Simulation summary

cubic BP, shear strain of +1.5% between the [001] and [110] directions by r²SCAN => average nearest-neighbor distance ⟨dNN⟩ 1.953 Å, shortest P nearest-neighbour distance 1.953 Å, maximum distance from P to its first-shell neighbors 1.972 Å
Cu3Ga2Al (P4/mmm, No. 123), with the lattice vectors of Ni3Ga2Al by r²SCAN => average nearest-neighbor distance ⟨dNN⟩ 2.483 Å, average distance from the Cu site to its 8 nearest neighbors 2.488 Å
Cd5SnS5Te (P3m1, No. 156), with the lattice vectors of Pb5SnS5Te by GGA-PBEsol => average nearest-neighbor distance ⟨dNN⟩ 2.553 Å, mean distance between the Cd site and its first-shell neighbors 2.980 Å
ScCd2BiO6 (R3), on the lattice of ScZn2BiO6 by r²SCAN => average nearest-neighbor distance ⟨dNN⟩ 2.030 Å, average distance from the Cd site to its 3 nearest neighbors 2.130 Å
InGaO3 (Cmc2_1, No. 36), +1.5% [100] uniaxial strain, lateral dimensions fixed by r²SCAN+D3(BJ) => average nearest-neighbor distance ⟨dNN⟩ 1.914 Å, shortest Ga nearest-neighbour distance 1.809 Å, maximum distance from Ga to its first-shell neighbors 1.961 Å
PbCdSSe (P3m1, No. 156), with the lattice vectors of PbHgSSe by r²SCAN => average nearest-neighbor distance ⟨dNN⟩ 2.634 Å, average distance from the Cd site to its 4 nearest neighbors 2.645 Å
ScZrSnN (P-6m2, No. 187), with the lattice vectors of ScTiSnN by r²SCAN => average nearest-neighbor distance ⟨dNN⟩ 2.380 Å, average distance from the Zr site to its 3 nearest neighbors 2.262 Å
AcInSe2 (P2_1/m, No. 11), with the lattice vectors of AcInTe2 by r²SCAN => average nearest-neighbor distance ⟨dNN⟩ 2.974 Å, mean distance between the Se site and its first-shell neighbors 3.262 Å
hexagonal CdSe, shear strain of +2.25% between the [1-100] and [0001] directions by r²SCAN => average nearest-neighbor distance ⟨dNN⟩ 2.654 Å, shortest Se nearest-neighbour distance 2.653 Å, maximum distance from Se to its first-shell neighbors 2.661 Å
CsRb2KF4 (Imm2, No. 44), with the lattice vectors of CsRb2AgF4 by r²SCAN => average nearest-neighbor distance ⟨dNN⟩ 2.555 Å, average distance from the K site to its 4 nearest neighbors 2.424 Å
Al2PAs (P3m1), +3% uniaxial strain along [0001], other dimensions held by r²SCAN => average nearest-neighbor distance ⟨dNN⟩ 2.423 Å, shortest P nearest-neighbour distance 2.409 Å, maximum distance from P to its first-shell neighbors 2.426 Å
Ba2GaO3Cl (P4/nmm, No. 129), with the lattice vectors of Ba2InO3Cl by r²SCAN => average nearest-neighbor distance ⟨dNN⟩ 2.372 Å, average distance from the Ga site to its 5 nearest neighbors 2.086 Å